{"formula": "W2Mn3Au", "sg": "P63/mmc, #194", "xc": "AM05", "density of states within about 0.4 eV of the Fermi level [states/eV per atom]": 1.210, "spin polarisation near the Fermi level [%]": 24.62, "largest spin moment on one atom [μB]": 0.456}
{"formula": "ZrPtGe", "sg": "Pnma", "case": "+1% biaxial strain in the (001) plane, other dimensions held", "xc": "LAK", "density of states within about 0.4 eV of the Fermi level [states/eV per atom]": 0.238}
{"formula": "Re3TiS4Te4", "sg": "R3m, #160", "xc": "DFT-HSE06", "density of states within about 0.4 eV of the Fermi level [states/eV per atom]": 0.299}
{"formula": "Sc9In2GaN3", "sg": "P-3m1", "case": "on the lattice of Ti9In2GaN3", "xc": "DFT-r2SCAN", "density of states within about 0.4 eV of the Fermi level [states/eV per atom]": 0.360}
{"formula": "Ga2Al4N3As3", "sg": "Cm, #8", "case": "-2% uniaxial strain along [010]", "xc": "DFT-r2SCAN", "density of states within about 0.4 eV of the Fermi level [states/eV per atom]": 0.079, "energy relative to the unstrained cell [meV/atom]": 2.948, "uniaxial stress, positive in tension [GPa]": -3.112}
{"formula": "Ag3SnTe4", "sg": "Pmn21", "xc": "DFT-PBEsol", "density of states within about 0.4 eV of the Fermi level [states/eV per atom]": 0.449}
{"formula": "Pd5AuCu8", "sg": "Amm2, #38", "case": "at 2.5 GPa", "xc": "v2-sregTM", "density of states within about 0.4 eV of the Fermi level [states/eV per atom]": 0.410}
{"formula": "Ti4ZrSe10", "sg": "P-3m1", "xc": "TM", "density of states within about 0.4 eV of the Fermi level [states/eV per atom]": 0.328}